Ti<sub>3</sub>WN<sub>6</sub> in P6<sub>3</sub>/mcm, #193 was studied in r2SCAN meta-GGA, where its magnetization M equals 0.0 μB/atom.